AgZn$_2$AlTe$_4$ (#121); PBEsol; mean atomic volume: 28.9 Å³/atom
Cu$_2$NiIn (#123); LDA; mean atomic volume: 12.8 Å³/atom
ScZrGa (#107); AM05; mean atomic volume: 19.9 Å³/atom
ordered RbCd$_{0.5}$Zn$_{0.5}$As (#187); HSE06; mean atomic volume: 31.0 Å³/atom
PF5 (P63/mmc), at 0.5 GPa; rVV10; mean atomic volume: 12.7 Å³/atom
LuHBr$_2$ (#194); rVV10; mean atomic volume: 21.4 Å³/atom
TaNi2Sn (Fm-3m); PBEsol; mean atomic volume: 14.3 Å³/atom
ordered Cd$_{0.5}$Zn$_{0.5}$Se$_{0.75}$Te$_{0.25}$ (#8); r²SCAN; mean atomic volume: 27.1 Å³/atom